We ran DFT-r2SCAN on Pd₅Zn₄Al (110) [P4/mmm] (t_film = 6.6 Å) and found that its surface energy σ is 1.32 J m⁻².